With r2SCAN meta-GGA, we obtain for As3 Lu1 Zn3 [P63/mmc, No. 194] an energy offset between the first and second valence bands of 0.00 eV. Calculations on LiTaSiO5 [C2/c] with r2SCAN meta-GGA yield an energy offset between the first and second valence bands of 0.15 eV. Calculations on Al2 As3 K3 [P21/m, No. 11] with r²SCAN+rVV10 yield an energy offset between the first and second valence bands of 0.22 eV. With r²SCAN+rVV10, we obtain for Cd3ZnTe4 [P-43m] an energy offset between the first and second valence bands of 0.00 eV. Calculations on Al1 Ga1 S1 Te1 [P3m1, No. 156] with r²SCAN+rVV10 yield an energy offset between the first and second valence bands of 0.00 eV. Calculations on Cl2 F2 Rb2 Zn1 [I4/mmm, No. 139] with r2SCAN meta-GGA yield an energy offset between the first and second valence bands of 0.14 eV. With r2SCAN meta-GGA, we obtain for B2 S2 Se1 [I41md, No. 109] an energy offset between the first and second valence bands of 0.00 eV. With r²SCAN+rVV10, we obtain for C8H4Br2O2 [C2/c, No. 15] an energy offset between the first and second valence bands of 0.00 eV. With r²SCAN+rVV10, we obtain for As1 Cl6 K2 Na1 [R-3, No. 148] an energy offset between the first and second valence bands of 0.86 eV. With r2SCAN meta-GGA, we obtain for FeSi-type RuSi [P213, No. 198] an energy offset between the first and second valence bands of 0.18 eV. With r²SCAN+rVV10, we obtain for Cl1 Cu1 F10 [P21/c, No. 14] an energy offset between the first and second valence bands of 0.00 eV. Calculations on BaTi2O5 [C2] with r2SCAN meta-GGA yield an energy offset between the first and second valence bands of 0.24 eV. With r²SCAN+rVV10, we obtain for Br3 Cl1 Cs2 Mg1 [Immm, No. 71] an energy offset between the first and second valence bands of 0.03 eV. With r2SCAN meta-GGA, we obtain for TeO3 [R-3c] an energy offset between the first and second valence bands of 0.00 eV. With r2SCAN meta-GGA, we obtain for Cu1 Pr1 S2 [P21/c, No. 14] an energy offset between the first and second valence bands of 0.00 eV. With r2SCAN meta-GGA, we obtain for Rb2B10O14(OH)4·H2O [P-1, No. 2] an energy offset between the first and second valence bands of 0.00 eV.